First-principles data

We ran HSE06 on LaMg2H7 in P41212 and found that its calculated least direct gap is 2.27 eV.
We ran HSE06 on silicon ditelluride in P4$_{2}$/nmc, no. 137 and found that its calculated least direct gap is 0.90 eV.
We ran HSE06+D3 on Br1 Cl1 Pt1 in Cm, no. 8 and found that its calculated least direct gap is 2.86 eV, its density is 6.86 g/cm³ and its energy above competing phases is 43 meV/atom.
When Ag2 Ba2 Se3 in R$\bar{3}$m, no. 166 is calculated with PBE, the calculated least direct gap is 1.11 eV.